SrCa$_{2}$Al, (110) film, ≈8-Å-thick layer with the outermost Ca substituted by Sc, indices in the ordered crystal's lattice basis
functional: rMS-RPBEl
WF: 2.9 eV

ZnGe$_{2}$O$_{5}$ (C2/c)
functional: PBEsol
mean atomic volume: 11 A^3/atom

SrCaSi4 (P-3m1), (11-20) surface, 5.9 Å film
functional: r2SCAN
avg. NN distance r$_{NN}$: 2.682 Å
slab thickness between the outermost nuclei: 4.659 Å
minimum atomic pair distance r$_{min}$: 2.347 Å

Na$_{2}$TiO$_{3}$ (C2/c), (001) slab, thickness t = 5.0 Å
functional: PBEsol
conduction band minimum below the vacuum level: 1.2 eV

CaCo$_{4}$As$_{2}$ (P4$_{2}$/mnm), (001) slab, thickness t = 9.0 Å
functional: HSE06
average DOS within approximately ±0.2 eV of the Fermi level: 0.067 states/eV per atom
electron spin polarization in an energy window around E$_{F}$: 98.38 %

CaLa$_{2}$O$_{2}$ (I4/mmm)
functional: SCAN+rVV10
average DOS within approximately ±0.2 eV of the Fermi level: 0.819 states/eV per atom

Ru$_{3}$CuNiAl$_{5}$ (Pm)
functional: PBEsol
enthalpy of formation: -0.6 eV atom⁻¹

Pd$_{9}$Cu$_{2}$Bi (P4/mmm), neutral vacancy on the Pd sublattice (site 2 of 4), 24-site supercell, all Δμ = 0 relative to the elemental phases
functional: HSE06
remark: doubtful: it includes the strain energy of another functional's geometry
E$_{f}$: 1.1 eV

Li$_{2}$NiO$_{6}$I (R3)
functional: r2SCAN+rVV10
average DOS within approximately ±0.4 eV of the Fermi level: 0.399 states/eV per atom
electron spin polarization in an energy window around E$_{F}$: -9.43 %
largest on-site spin moment: 1.942 Bohr magnetons

TaVFe$_{4}$ (F$\bar{4}$3m), neutral vacancy on the Ta sublattice, simulation box of 24 atoms
functional: PBEsol
remark: doubtful
average DOS within approximately ±0.4 eV of the Fermi level: 1.240 states/eV per atom
electron spin polarization in an energy window around E$_{F}$: -1.63 %
net spin magnetic moment per cell: 15.16 Bohr magnetons
largest on-site spin moment: 1.374 Bohr magnetons

Sc2SbS (R3m), (11-20) surface, 9.3 Å film
functional: HSE06
WF: 3.8 eV

Nb$_{4}$VIr$_{5}$ (P4/mmm)
functional: r2SCAN
lattice parameter a: 2.845 Å
lattice parameter c: 19.02 Å
D$_{calc}$: 14.93 g/cm^3
avg. NN distance r$_{NN}$: 2.737 Å
minimum atomic pair distance r$_{min}$: 2.607 Å

ordered Ge$_{0.8125}$Si$_{0.1875}$ (R3m), Ge-site Pb (site 9 of 13), site fraction 1/39
functional: r2SCAN
lattice parameter a: 3.995 Å
lattice parameter c: 78.32 Å
mean dopant–neighbour distance over the 4 closest atoms: 2.637 Å
change in average atomic volume: 1.401 %

ZrNi$_{2}$Ge$_{3}$ (I4/mmm), Ge-site Sn (7-fold site), site fraction 1/12
functional: PET-MAD-S 1.6 (machine-learned potential)
substitution energy E$_{sub}$: 0.6 eV

LaAg$_{2}$Zn (R$\bar{3}$m)
functional: PBEsol
Debye temperature derived from elastic moduli: 212.7 K

Au3Zn (R-3m)
functional: r2SCAN+SOC
average DOS within approximately ±0.4 eV of the Fermi level: 0.271 states/eV per atom

NbSn$_{2}$PtTe$_{8}$ (P2/m)
functional: SCAN+rVV10
theoretical band-gap energy: 0.0 eV

Ge (P4$_{2}$/mnm), (110) slab, d$_{slab}$ = 9.2 Å, hydrogen termination
functional: PBEsol
E$_{vac}$ − E$_{VBM}$: 5.2 eV

SnGe$_{2}$Si$_{3}$N$_{8}$ (Imm2), neutral vacancy on the N sublattice (next to 2 Ge and 2 Si), simulation box of 28 atoms
functional: r2SCAN+rVV10
remark: doubtful
net spin magnetic moment per cell: 0.417 Bohr magnetons
largest on-site spin moment: 0.057 Bohr magnetons

TiCo$_{4}$Au (F$\bar{4}$3m)
functional: PBEsol+DMFT
largest persistent d-electron local moment in the paramagnet: 0.669 Bohr magnetons
largest instantaneous d-shell magnetic moment: 1.630 Bohr magnetons

SrLa4Pt4 (I4/m)
functional: PBEsol
mean atomic volume: 30 A^3/atom

La9ScSn2 (P4/mmm), neutral La vacancy (site 4 of 4), 24-atom cell
functional: HISS
average DOS within approximately ±0.4 eV of the Fermi level: 0.971 states/eV per atom

alpha-Ta$_{2}$C, Ta-site Ir, dopant: Ir, 16.7%
functional: r2SCAN
lattice parameter a: 3.103 Å
lattice parameter c: 4.832 Å
mean dopant–neighbour distance over the 3 closest atoms: 2.239 Å
change in average atomic volume: -2.672 %

La$_{5}$TlSe$_{2}$S$_{2}$ (Cm)
functional: SOGGA
enthalpy of formation: -1.7 eV atom⁻¹